First-principles data

Crystal  Theory  Remark  Adatom–Cu bond length (shortest) at the most stable site [Å]  Adsorption height at the most stable site, measured from the clean surface's topmost atom [Å]  net atomic charge from Bader analysis at the most stable site [e]  Hirshfeld spin moment (absolute value) of the adsorbed atom at its global-minimum adsorption site [μB]
individual Cu ad-atom on Cu(111) whose topmost layer has one in four atoms replaced by Al  r2SCAN+rVV10  the added element's arrangement is assumed  2.35  1.68  0.05  0.00